{"formula": "silanol-terminated SiO2(101) in the α-cristobalite structure, α_OH = 4.9 OH/nm² (single silanols only)", "case": "reaction OH* + aniline → NHPh* + H2O (surface group's replacement), 1.63 nm² cell", "xc": "ωB97M-V//r²SCAN+rVV10", "remark": "not checked against measurements", "E_a,fwd, largest local-minimum-to-saddle rise [eV]": 1.83, "backward barrier, largest climb from a minimum to a saddle [eV]": 1.07}
{"formula": "germanium (100)-(2×1) with a single bromine on each dimer atom", "case": "etch step F(g) → F (on its neighbour Ge), with none of the surface's bonds parted (the first reaction of F• near the Ge-Ge back bond of (*Ge)2GeBr2; once the site has reacted with 1 Br2), 1.28 nm² cell", "xc": "HSE06-D3(BJ)//r²SCAN+rVV10", "remark": "this method missed its lab check on barriers; a barrierless path may exist; another bond may react more easily; includes the strain of a crowded layer; its electronic state is in doubt; one ligand starts as a bridge to another atom; semilocal DFT tends to lower or remove radicals' barriers; the etchant has already bound at the start; the saddle may be that of another motion", "energy barrier from the start of the reaction path [eV]": 0.33, "transition state energy with respect to the separated reactants [eV]": -2.07}
{"formula": "clean AlAs(001)-c(4×4)β", "case": "reaction Si2H6(g) → SiH3* + SiH3* (dissociative adsorption) at the two atoms of one dimer (bare As and bare As), the dimer is the middle one of its block, 1.28 nm² cell", "xc": "rev-vdW-DF2//r²SCAN+rVV10", "remark": "r2SCAN+rVV10 missed its lab check on barriers", "forward barrier from the adsorbed state [eV]": 1.69, "TS energy relative to isolated reactants [eV]": 1.34, "overall energy barrier (largest rise from any state to a subsequent one) [eV]": 1.69}
{"formula": "MoS2 monolayer in which one upper S atom in 16 is vacant", "case": "etch step PF3(g) → F (on 2 Mo) + PF2 (near the surface, with no covalent bond to it) (PF3 breaking its P-F bond), 1.40 nm² cell", "xc": "HSE06-D3(BJ)//r²SCAN+rVV10", "remark": "not checked against measurements", "forward barrier from the adsorbed state [eV]": 1.68, "TS energy relative to isolated reactants [eV]": 1.36, "backward barrier [eV]": 0.45, "overall energy barrier (largest rise from any state to a later one) [eV]": 1.68}
{"formula": "H-saturated Si(100)-2×1 (two H per dimer, one on each Si)", "case": "reaction Si-H* + SiH2(NHtBu)2 → Si-SiH2(NHtBu)* + tBuNH2 (ligand exchange on a hydrogen-ended surface), 1.18 nm² cell", "xc": "RPBE//r²SCAN+rVV10", "remark": "not checked against measurements; a lower path may exist; crowded by its periodic images; the saddle may be that of another motion", "forward barrier from the adsorbed state [eV]": 1.22, "TS energy relative to isolated reactants [eV]": 1.60, "reverse energy barrier, maximum climb from a local minimum to a saddle point [eV]": 0.99, "largest energy rise from any state to any later state along the reaction coordinate, including product desorption [eV]": 1.60}
{"formula": "GaAs(110) (clean surface)", "case": "etch step (*As)2(*AsH)GaF → the surface without it + GaF(g) (GaF leaving; once the site has reacted with 1 HF), 1.35 nm² cell", "xc": "rev-vdW-DF2//r²SCAN+rVV10", "remark": "not checked against measurements; a spin crossing wasn't calculated; a structure isn't fully relaxed; it's only for a move to another site; the saddle may be that of another motion", "energy barrier [eV]": 2.26, "backward activation energy E_a,b (adsorbed products as reference) [eV]": 1.05}
{"formula": "NH2/NH-terminated β-Si3N4(0001) (6.0 NH2 nm⁻², 6.0 NH nm⁻²)", "case": "reaction N-SiH2Cl* + H → N-SiH2* + HCl (ligand's removal by a hydrogen atom; following N-H* + SiH2Cl2 → N-SiH2Cl* + HCl; the grafted Si is bonded to one NH of the surface), 1.50 nm² cell", "xc": "RPBE//r²SCAN+rVV10", "remark": "not checked against measurements; a lower path may exist", "E_a (relative to the adsorbed state) [eV]": 0.41, "E_TS relative to separated reactants [eV]": 0.51, "energy barrier of the reverse surface reaction, from adsorbed products [eV]": 0.40, "overall barrier height, largest energy difference between any state and a later, higher one, counting desorption [eV]": 0.51}
{"formula": "bare TiN film surface, (100) orientation", "case": "reaction TaCl5 → TaCl4* + Cl* (dissociative adsorption), 1.16 nm² cell", "xc": "r²SCAN+rVV10", "remark": "this method missed its lab check on barriers", "E_a (relative to the adsorbed state) [eV]": 1.04, "E_TS relative to separated reactants [eV]": -3.60, "reverse activation barrier E_a(rev) [eV]": 1.01}
{"formula": "F-terminated Si0.5Ge0.5(100)-(2×1) surface with one F per dimer atom", "case": "etch step (*Ge)(*Si)(*SiF)GeF + F(g) → (*Ge)(*Si)GeF2 + *SiF• (F• breaking the Ge-Si dimer bond, from the Ge side), at a site where one Ge atom starts bonded to F at 1.74, Si at 2.40, Si at 2.47, Ge at 2.44 Å, 1.22 nm² cell", "xc": "RPBE//r²SCAN+rVV10", "remark": "r2SCAN+rVV10 missed its lab check on barriers; a barrierless path may exist; a lower path may exist; any barrier to the etchant's arrival is left out; its electronic state is in doubt; one random arrangement of the alloy; semilocal DFT tends to lower or remove radicals' barriers; the saddle covers only a later part of the step", "energy barrier from the start of the reaction path [eV]": 0.31, "transition state energy with respect to the separated reactants [eV]": -2.55}
{"formula": "clean AlN(000-1)-(2×2) surface with Al adatoms", "case": "reaction B(C2H5)3(g) → B(C2H5)2* + C2H5* (dissociative adsorption; B(C2H5)2 goes to the N rest atom and C2H5 to the Al adatom) at an adatom and the nearest rest atom (bare Al and bare N), 1.00 nm² cell", "xc": "r²SCAN+rVV10", "remark": "this method missed its lab check on barriers", "E_a (relative to the adsorbed state) [eV]": 0.47, "E_TS relative to separated reactants [eV]": -1.18, "reverse activation barrier E_a(rev) [eV]": 1.95, "overall energy barrier (largest rise from any state to a later one) [eV]": 0.47}
{"formula": "H-covered 4H-SiC(11-20)", "case": "reaction Cl(g) + H* → HCl(g) (abstraction by a radical) at a surface Si atom, 1.07 nm² cell", "xc": "rev-vdW-DF2//r²SCAN+rVV10", "remark": "r2SCAN+rVV10 missed its lab check on barriers; a barrierless path may exist; a lower path may exist; other bonds change too", "energy barrier measured from the start of the path [eV]": 0.29, "E_TS relative to separated reactants [eV]": -0.66, "energy barrier of the reverse surface reaction, from adsorbed products [eV]": 0.50, "overall barrier height, largest energy difference between any state and a later, higher one, counting desorption [eV]": 0.43}
{"formula": "hydroxylated monoclinic HfO2(-111), with 2.3 terminal OH and 2.3 bridging OH per nm²", "case": "reaction O-H* + Sb(NMe2)3 → O-Sb(NMe2)2* + HNMe2 (first ligand exchange), 1.31 nm² cell", "xc": "HSE06-D3(BJ)//r²SCAN+rVV10", "remark": "r2SCAN+rVV10 missed its lab check on barriers; the barrier may be largely the molecule's release from another site", "E_a (relative to the adsorbed state) [eV]": 0.39, "E_TS relative to separated reactants [eV]": -1.55, "energy barrier of the reverse surface reaction, from adsorbed products [eV]": 0.57, "overall barrier height, largest energy difference between any state and a later, higher one, counting desorption [eV]": 0.39}
{"formula": "(0001)-oriented α-Al2O3 with a hydroxylated surface, 15.3 bridge-bonded OH per nm²", "case": "reaction O-H* + O-TaCl4* → (O)2TaCl3* + HCl (later ligand exchange; following O-H* + TaCl5 → O-TaCl4* + HCl; the grafted Ta is bonded to one O and two OH of the surface), 1.37 nm² cell", "xc": "RPBE//r²SCAN+rVV10", "remark": "r2SCAN+rVV10 missed its lab check on barriers; a higher saddle may lie on the way", "activation barrier [eV]": 0.45, "energy barrier of the reverse surface reaction, from adsorbed products [eV]": 0.41, "overall barrier height, largest energy difference between any state and a later, higher one, counting desorption [eV]": 0.45}
{"formula": "(0001)-oriented LaF3 surface", "case": "ligand transfer F* + Zn(CH3)2 → CH3* + ZnF(CH3), which hands CH3 to a top La atom (originally bonded to 9 F), 1.33 nm² cell", "xc": "RPBE//r²SCAN+rVV10", "remark": "r2SCAN+rVV10 missed its lab check on barriers; a lower path may exist", "activation energy E_a, referenced to the adsorbed state [eV]": 1.57, "transition state energy with respect to the separated reactants [eV]": 2.01, "transition-state energy relative to the adsorbed products [eV]": 0.26}
{"formula": "bare InAs film surface, (110) orientation", "case": "reaction H2O → OH* + H* (dissociative adsorption), 1.57 nm² cell", "xc": "RPBE//r²SCAN+rVV10", "remark": "r2SCAN+rVV10 missed its lab check on barriers", "E_a (relative to the adsorbed state) [eV]": 1.48, "E_TS relative to separated reactants [eV]": 1.09, "reverse activation barrier E_a(rev) [eV]": 0.42}
{"formula": "bare 4H-SiC(11-20)", "case": "etch step ClF3(g) → ClF (near the surface, with no covalent bond to it) + 2 F (each on 1 Si) (ClF3 breaking its Cl-F bond), 1.07 nm² cell", "xc": "r²SCAN+rVV10", "remark": "not checked against measurements; a spin crossing wasn't calculated; no saddle was found", "energy barrier from the start of the reaction path [eV]": 0.00}
{"formula": "a-Si:H with C_H = 10 at.% (simulation cell: H12Si108)", "case": "reaction Si-Si + H2S → Si-SH + H-Si of one molecule with one Si-Si bond, at one 2.29 Å bond picked as typical, with the attacked Si bonded to 1 H and 3 Si, and the leaving Si to 4 Si at angles of 103°, 113° and 123° to the bond", "xc": "r²SCAN+rVV10", "remark": "barely checked against measurements; a learned potential made the glass; probably about 0.2 eV too low, to judge by coupled cluster on molecules; the attacked bond doesn't fully break", "activation barrier ΔE‡ referenced to the molecule's most stable precursor state at the bond [eV]": 1.44}
{"formula": "dimer-reconstructed diamond(100)-(2×1) capped with one H per dimer atom", "case": "etch step (*C)2(*CH)CH + HF(g) → (*C)2(*CH)CF + H2(g) (HF replacing H), 1.01 nm² cell", "xc": "HSE06-D3(BJ)//r²SCAN+rVV10 with a CCSD(T) cluster correction", "remark": "r2SCAN+rVV10 missed its lab check on barriers", "forward barrier from the adsorbed state [eV]": 4.53, "TS energy relative to isolated reactants [eV]": 4.41, "backward activation energy E_a,b (adsorbed products as reference) [eV]": 3.64, "overall activation barrier including desorption (largest uphill energy difference from any state to a later one) [eV]": 4.53}
{"formula": "clean InP(001)-2×4 with mixed dimers", "case": "reaction GeH4(g) → GeH3* + H* (dissociative adsorption; GeH3 goes to the In atom and H to the P atom) at the two atoms of one dimer (bare In and bare P), 2.77 nm² cell", "xc": "r²SCAN+rVV10", "remark": "this method missed its lab check on barriers", "forward barrier from the adsorbed state [eV]": 0.97, "TS energy relative to isolated reactants [eV]": 0.64, "reverse activation barrier E_a,r [eV]": 1.54, "overall energy barrier (largest rise from any state to a subsequent one) [eV]": 0.97}
{"formula": "amorphous-phase ZrF4", "case": "ligand transfer F* + AlCl(CH3)2 → Cl* + AlF(CH3)2, which hands Cl to a top Zr atom (originally bonded to 6 F), 1.39 nm² cell", "xc": "r²SCAN+rVV10", "remark": "this method missed its lab check on barriers; a higher saddle may lie on the way; a lower path may exist; one site of one small amorphous model", "activation energy E_a, referenced to the adsorbed state [eV]": 0.53, "transition state energy with respect to the separated reactants [eV]": -1.11, "transition-state energy relative to the adsorbed products [eV]": 0.46}
{"formula": "amorphous phase of InGaZnO4", "case": "reaction Zn-O + NH3 → Zn-NH2 + H-O of one molecule with one Zn-O bond, at one 1.97 Å bond picked for a low transition state, with the attacked Zn bonded to 5 O, and the leaving O to 2 Zn, 1 Ga and 1 In at angles of 91°, 104° and 148° to the bond", "xc": "r²SCAN on r²SCAN+rVV10 geometries", "remark": "barely checked against measurements; a learned potential made the glass; other bonds change too; probably about 0.2 eV too low, to judge by coupled cluster on molecules; the search is unsure in glasses with a metal; includes the molecule's move from another atom, where it may react more easily; the attacked bond doesn't fully break; a higher saddle may lie on the way", "activation barrier ΔE‡ referenced to the molecule's most stable precursor state at the bond [eV]": 0.65}
{"formula": "InN(000-1) with adsorbed H", "case": "reaction NH2(g) + H* → NH3(g) (abstraction by a radical) at a surface N atom, H on three top atoms in four, 1.30 nm² cell", "xc": "rev-vdW-DF2//r²SCAN+rVV10", "remark": "r2SCAN+rVV10 missed its lab check on barriers; the barrier may be largely the molecule's release from another site", "E_a (relative to the adsorbed state) [eV]": 0.48, "E_TS relative to separated reactants [eV]": -0.25, "energy barrier of the reverse surface reaction, from adsorbed products [eV]": 0.41}
{"formula": "SnO2 (rutile, P4₂/mnm, clean (110) surface)", "case": "ligand transfer O* + CF4 → O-CF3* + F*, which hands F to a top Sn atom (originally bonded to 5 O), 1.29 nm² cell", "xc": "RPBE//r²SCAN+rVV10", "remark": "not checked against measurements; sensitive to the slab's thickness", "activation energy E_a, referenced to the adsorbed state [eV]": 1.92, "transition state energy with respect to the separated reactants [eV]": 2.15, "barrier height for the reverse reaction [eV]": 3.06, "overall barrier (largest rise from any state to a later one) [eV]": 2.15}
{"formula": "uncovered Pd(111) surface", "case": "reaction CoCp(CO)2 → Co(C5H5)(CO)* + CO* (dissociative adsorption), 1.05 nm² cell", "xc": "rev-vdW-DF2//r²SCAN+rVV10", "remark": "r2SCAN+rVV10 missed its lab check on barriers; its electronic state is in doubt", "E_a (relative to the adsorbed state) [eV]": 0.26, "E_TS relative to separated reactants [eV]": -2.20, "reverse activation barrier E_a(rev) [eV]": 0.79}
{"formula": "hydroxyl-terminated β-Ga2O3(010), 5.8 terminal OH and 5.8 bridging OH per nm²", "case": "reaction OH* + MeOH → OMe* + H2O (surface group's replacement), 1.37 nm² cell", "xc": "rev-vdW-DF2//r²SCAN+rVV10", "remark": "not checked against measurements; the barrier may be largely the molecule's release from another site", "E_a (relative to the adsorbed state) [eV]": 0.63, "E_TS relative to separated reactants [eV]": -0.19, "energy barrier of the reverse surface reaction, from adsorbed products [eV]": 0.38, "overall barrier height, largest energy difference between any state and a later, higher one, counting desorption [eV]": 0.82}
{"formula": "hydroxylated anatase TiO2(001), with 4.7 terminal OH per nm²", "case": "reaction O-H* + O-TiF3* → (O)2TiF2* + HF (later ligand exchange; following O-H* + TiF4 → O-TiF3* + HF; the grafted Ti is bonded to one O and one OH of the surface), 1.28 nm² cell", "xc": "HSE06-D3(BJ)//r²SCAN+rVV10", "remark": "r2SCAN+rVV10 missed its lab check on barriers", "activation barrier [eV]": 0.64, "energy barrier of the reverse surface reaction, from adsorbed products [eV]": 0.22, "overall barrier height, largest energy difference between any state and a later, higher one, counting desorption [eV]": 0.72}
{"formula": "hydroxylated monoclinic ZrO2(-111), with 4.5 bridging OH per nm²", "case": "reaction O-H* + ZnEt2 → O-ZnEt* + C2H6 (first ligand exchange), 1.33 nm² cell", "xc": "rev-vdW-DF2//r²SCAN+rVV10", "remark": "r2SCAN+rVV10 missed its lab check on barriers; a higher saddle may lie on the way; a lower path may exist", "forward barrier from the adsorbed state [eV]": 0.97, "TS energy relative to isolated reactants [eV]": -0.13, "reverse energy barrier from the product state before desorption [eV]": 1.25, "largest energy rise from any state to any later state along the reaction coordinate, including product desorption [eV]": 0.97}
{"formula": "otherwise clean GaSb(110)", "case": "reaction AsH2* → AsH* + H* (decomposition of an adsorbed fragment; the group's H moves to a surface Sb atom that is three or more bonds from its site, and its As atom bonds to a surface Ga atom that is two bonds from its site) at two bonded surface atoms (Ga-AsH2 and Sb-H), 1.58 nm² cell", "xc": "HSE06-D3(BJ)//r²SCAN+rVV10", "remark": "r2SCAN+rVV10 missed its lab check on barriers; the surface rearranged as it relaxed", "activation barrier [eV]": 1.60, "reverse activation barrier E_a(rev) [eV]": 0.22}
{"formula": "uncovered Al(111) surface", "case": "reaction AlHMe2 → AlMe2* + H* (dissociative adsorption), 1.10 nm² cell", "xc": "RPBE//r²SCAN+rVV10", "remark": "r2SCAN+rVV10 missed its lab check on barriers", "E_a (relative to the adsorbed state) [eV]": 0.65, "E_TS relative to separated reactants [eV]": 0.14, "reverse activation barrier E_a(rev) [eV]": 0.05}
{"formula": "uncovered Cu(110) surface", "case": "reaction AlMe3 → AlMe2* + Me* (dissociative adsorption), 1.08 nm² cell", "xc": "RPBE//r²SCAN+rVV10", "remark": "r2SCAN+rVV10 missed its lab check on barriers", "E_a (relative to the adsorbed state) [eV]": 0.08, "E_TS relative to separated reactants [eV]": 0.09, "reverse activation barrier E_a(rev) [eV]": 0.08}
{"formula": "amorphous phase of Al3O3N", "case": "reaction Al-N + NH3 → Al-NH2 + H-N of one molecule with one Al-N bond, at the bond with the lowest transition state found", "xc": "PBE0-D3(BJ) on r²SCAN+rVV10 geometries", "remark": "barely checked against measurements; a learned potential made the glass; probably about 0.2 eV too low, to judge by coupled cluster on molecules; the search is unsure in glasses with a metal; the molecule may have easier ways to react; includes the molecule's move from another atom, where it may react more easily", "activation barrier ΔE‡ referenced to the molecule's most stable precursor state at the bond [eV]": 0.07}
{"formula": "bixbyite-structure Y2O3(111) fluorinated to 3.1 F per nm²", "case": "ligand transfer F* + Si(CH3)4 → CH3* + SiF(CH3)3, which hands CH3 to a top Y atom (originally bonded to 3 O and 3 F), 1.94 nm² cell", "xc": "HSE06-D3(BJ)//r²SCAN+rVV10", "remark": "r2SCAN+rVV10 missed its lab check on barriers; the reagent may bind far more strongly at the surface's O", "activation energy E_a, referenced to the adsorbed state [eV]": 2.84, "maximum energy climb along the path through desorption, from any state to a later one [eV]": 2.84}